DFT-PBE predicts that substitutional titanium on the gallium site (site 1 of 2) in GaAl2N3 in Pm (on 1 of 4 sublattice sites) (remark: doubtful: the moment doesn't fit the electron count, so bands are partly filled on this k-mesh) has a net spin magnetic moment per cell of 0.812 μ_B and a maximum atom-resolved spin moment of 0.565 μ_B.

DFT-PBEsol predicts that Sb substituting for Te in TiRuTe in F-43m (1 in 8) (remark: doubtful) has a net spin magnetic moment per cell of 0.354 μ_B and a maximum atom-resolved spin moment of 0.056 μ_B.